Calculated properties

crystal & symmetry & system & functional & remark & result \\
\hline
4H-silicon carbide & No. 186 & F-Al pair (FC–AlSi), 4H polytype, charge +1, spin 1/2, on the hexagonal site of Si and the quasi-cubic site of C, about Cs symmetry, nucleus: Si with 4 C at 1.87 to 1.89 Å, 3.08 Å from the atom with the most spin & HSE06 & this charge is never the stable one & net spin within the atom's Voronoi cell 0.010 electrons; site-projected net spin of s character (PAW sphere) 0.003 electrons; integrated p spin density inside the atomic PAW sphere 0.001 electrons; d-orbital spin population in the atom's PAW sphere 0.001 electrons \\
monoclinic hafnia & No. 14 & Si-Ca pair (SiHf–CaHf), charge -1, spin 1/2, about C1 symmetry, nucleus: Si with 5 O at 1.67 to 1.84 Å, part of the defect, 1.73 Å from the atom with the most spin & r2SCAN on HSE06 geometries & this charge is never the stable one & net spin within the atom's Voronoi cell -0.004 electrons \\